Simulation summary

InGaZnO4 in P2/m, F on O's site next to Li on Zn's site, Ga and Zn ordered in rows, charge +1, spin 1/2, on the O site with 3 In and 1 Zn at a mean 2.12 Å, about Cs symmetry, nucleus: Li with 4 O at 1.90 to 2.13 Å and 1 F at 2.08 Å, part of the defect, 2.13 Å from the atom with the most spin | HSE06 | ⁷Li isotropic hyperfine coupling constant: -1.83 MHz | anisotropic ⁷Li hyperfine constant b (A∥ = a + 2b): 2.17 MHz | nuclear quadrupole coupling constant of lithium-7: 0.15 MHz | spin-up minus spin-down electron count in the atom's Voronoi cell: -0.004 electrons